Calculated properties

Calculations on a neutral vacancy on the Ni sublattice (V(Ni)) (site 1 of 2) in Ni2AuCu [I-4m2] (32-atom host supercell, chemical potentials taken from the elemental phases) with DFT (r2SCAN) yield a defect formation enthalpy ΔHf of 0.56 eV.
Calculations on a neutral Cu-on-Pd antisite defect (Cu(Pd)) in TaPd2Cu [I4/mmm] (32-atom host supercell, chemical potentials taken from the elemental phases) with DFT-PBEsol yield a defect formation enthalpy ΔHf of 1.27 eV.
Calculations on a neutral Sn-on-Mg antisite defect (Sn(Mg)) (next to 3 Mg, 1 Sn and 12 Zn) in Mg3Zn8Sn [P3m1] (36-atom host supercell, chemical potentials taken from the elemental phases) with DFT-PBEsol yield a defect formation enthalpy ΔHf of 0.67 eV.
With DFT-PBEsol, we obtain for a neutral Ga interstitial in Ba2Mg2Ga [C2/c] (40-atom cell, from the pure elements) (remark: doubtful: it relaxed to a cell whose proportions differ from the given one's by over 8%) a defect formation enthalpy ΔHf of 0.12 eV.
Calculations on a neutral vacancy on the Cu sublattice (V(Cu)) (site 1 of 2) in Cu3AsSe4 [Pmn21] (32-atom host supercell, chemical potentials taken from the elemental phases) with hybrid DFT (HSE06) (remark: doubtful: it includes the strain energy of another functional's geometry) yield a defect formation enthalpy ΔHf of 0.89 eV.
With PET-OMat-S (machine-learned potential), we obtain for a neutral C interstitial defect (C(i)) in TiPdNi4 [F-43m] (24-atom host supercell, chemical potentials taken from the elemental phases) a defect formation enthalpy ΔHf of 1.59 eV.
Calculations on a neutral vacancy on the O sublattice (V(O)) (next to 1 Mo) in MoO3 [Pnna] (oxygen-rich, 32 atoms/cell) with DFT-PBEsol yield a defect formation enthalpy ΔHf of 3.30 eV.
Calculations on a neutral vacancy on the In sublattice (V(In)) (next to 6 In and 6 Mg) in Mg2In3 [R-3m] (indium-rich, 35 atoms/cell) with PET-MAD-S 1.6 (machine-learned potential) (remark: doubtful: it relaxed to a cell whose proportions differ from the given one's by over 8%) yield a defect formation enthalpy ΔHf of 0.82 eV.
With DFT-PBEsol, we obtain for a neutral O interstitial defect (O(i)) in Pd6AgSb [P4/mmm] (32-atom host supercell, chemical potentials taken from the elemental phases) a defect formation enthalpy ΔHf of 0.71 eV.
Calculations on a neutral Rh-on-La antisite defect (Rh(La)) in CaLaRh2 [P4/mmm] (32-atom host supercell, chemical potentials taken from the elemental phases) with vdW-DF-cx (remark: doubtful: it includes the strain energy of another functional's geometry) yield a defect formation enthalpy ΔHf of 3.10 eV.
Calculations on a neutral Se-on-Sc antisite defect (Se(Sc)) (next to 4 As and 2 Se) in Sc2AsSe [P4/mmm] (32-atom host supercell, chemical potentials taken from the elemental phases) with WC (remark: doubtful: it includes the strain energy of another functional's geometry) yield a defect formation enthalpy ΔHf of 5.35 eV.
Calculations on a neutral Al self-interstitial (Al(i)) in AlBP2 [Pmn21] (32-atom host supercell, chemical potentials taken from the elemental phases) with MS2 (remark: doubtful: it includes the strain energy of another functional's geometry) yield a defect formation enthalpy ΔHf of 1.89 eV.
Calculations on a neutral C interstitial defect (C(i)) in BaFeAl3 [Pm-3m] (35-atom host supercell, chemical potentials taken from the elemental phases) with DFT-PBEsol yield a defect formation enthalpy ΔHf of 1.63 eV.
With DFT (r2SCAN), we obtain for a neutral H interstitial defect (H(i)) in VF3 [Pm-3m] (fluorine-rich, 32 atoms/cell) (remark: doubtful) a defect formation enthalpy ΔHf of 2.32 eV.
Calculations on a neutral vacancy on the Sr sublattice (V(Sr)) (site 2 of 3) in Sr7Au3 [P63mc] (strontium-rich, 40 atoms/cell) with DFT-PBEsol yield a defect formation enthalpy ΔHf of 1.67 eV.
With SevenNet-0 (machine-learned potential), we obtain for a neutral vacancy on the F sublattice (V(F)) in CeSF [P4/nmm] (24-atom host supercell, chemical potentials taken from the elemental phases) a defect formation enthalpy ΔHf of 5.25 eV.
Calculations on a neutral In-on-Al antisite defect (In(Al)) in InGa2AlSb4 [P-4m2] (32-atom host supercell, chemical potentials taken from the elemental phases) with hybrid DFT (HSE06) (remark: doubtful: it includes the strain energy of another functional's geometry) yield a defect formation enthalpy ΔHf of 0.17 eV.
With hybrid DFT (HSE06), we obtain for a neutral vacancy on the Si sublattice (V(Si)) in Co3Si [Fm-3m] (cobalt-rich, 32 atoms/cell) (remark: doubtful: it includes the strain energy of another functional's geometry) a defect formation enthalpy ΔHf of 0.16 eV.
With rev-vdW-DF2, we obtain for a neutral S vacancy (site 4 of 7) in Mo3Re2S7Te3 [Cm] (30-atom cell, from the pure elements) (remark: doubtful: it includes the strain energy of another functional's geometry) a defect formation enthalpy ΔHf of 2.54 eV.
Calculations on a neutral Sn-on-Ta antisite (6-fold site) in Ta4B3Sn [P63/mmc] (48-atom cell, from the pure elements) with DFT (r2SCAN) yield a defect formation enthalpy ΔHf of 6.28 eV.
Calculations on a neutral N interstitial defect (N(i)) in GdCo2Si2 [I4/mmm] (40-atom host supercell, chemical potentials taken from the elemental phases) with DFT (r2SCAN) (remark: doubtful: it includes the strain energy of another functional's geometry) yield a defect formation enthalpy ΔHf of -0.43 eV.
Calculations on a neutral vacancy on the Nb sublattice (V(Nb)) in a sheet of NbSn2S6 (36-atom host supercell, chemical potentials taken from the elemental phases) with DFT-PBEsol yield a defect formation enthalpy ΔHf of 7.28 eV.
Calculations on a neutral vacancy on the I sublattice (V(I)) (site 2 of 2) in RbScTl2I6 [R3] (30-atom host supercell, chemical potentials taken from the elemental phases) with DFT (r2SCAN) yield a defect formation enthalpy ΔHf of 2.72 eV.
Calculations on a neutral vacancy on the Al sublattice (V(Al)) in CrAlF6 [R-3] (32-atom host supercell, chemical potentials taken from the elemental phases) with optB88-vdW (remark: doubtful: it includes the strain energy of another functional's geometry) yield a defect formation enthalpy ΔHf of 10.86 eV.